Calculated properties

1. ZnCaSrP<sub>2</sub> (Cmc2<sub>1</sub>, #36): MACE-MPA-0+D3(BJ) (machine-learned potential) (remark: without LO-TO splitting) top zone-centre optical mode 294 1/cm
2. Cu<sub>4</sub>As (110) (I4/m, #87), 8.2 Å film: WC electronic density of states near the Fermi level (within about 0.2 eV) 0.355 states/eV per atom
3. Ga<sub>7</sub>N<sub>2</sub>P<sub>2</sub>As<sub>3</sub> (P1, #1), point defect O<sub>N</sub> (site 2 of 2), 1 in 4: AM05 (remark: doubtful: it includes the strain energy of another functional's geometry) substitution energy -1.60 eV
4. RuN2 (Pnnm), (100) surface, 6.1 Å film: DFT (PBEsol) specific surface energy 2.81 J/m2
5. Al<sub>5</sub>NiCo<sub>4</sub> (P4/mmm, #123): DFT (PBEsol) electronic density of states near the Fermi level (within about 0.2 eV) 0.515 states/eV per atom
6. Zn<sub>2</sub>AuNi<sub>3</sub> (P4/mmm, #123): SevenNet-0 (machine-learned potential) (remark: doubtful: it relaxed to a cell whose proportions differ from the given one's by over 8%) cell volume per atom 12.7 A^3/atom
7. Al<sub>2</sub>YLa (Fm-3m, #225), point defect Zn<sub>Al</sub>, 1 in 16: DFT (r2SCAN) a 7.409 Å, mean dopant–neighbour distance over the 8 closest atoms 3.182 Å, relative change in volume per atom -0.113 %
8. scandium sesquitelluride (Sc<sub>2</sub>Te<sub>3</sub>) (C2/m, #12), (010) surface plane, 12.2 Å film: HSEsol calculated E<sub>gap</sub> 1.26 eV
9. CoFCl (P2<sub>1</sub>/m, #11), 2D form, 2 layers: GW (G₀W₀@r²SCAN) calculated E<sub>gap</sub> 4.73 eV
10. HfCu<sub>2</sub>Se<sub>2</sub>Te (110) (C2/m, #12), 3.8 Å film: optB88-vdW ionization potential (IP) 5.64 eV
11. Zn<sub>5</sub>Ag<sub>5</sub>Ca<sub>2</sub> (Pmmm, #47), point defect Ca<sub>Ag</sub><sup>0</sup> (next to 5 Ag, 3 Ca and 4 Zn), 24-atom cell, from the pure elements: DFT (LDA) (remark: doubtful: it includes the strain energy of another functional's geometry) defect formation enthalpy ΔH<sub>f</sub> 0.34 eV
12. Ga<sub>3</sub>Ru<sub>2</sub>Ca (Cmcm, #63), point defect Pd<sub>Ru</sub>, 1 in 8: SevenNet-0 (machine-learned potential) substitution energy -0.62 eV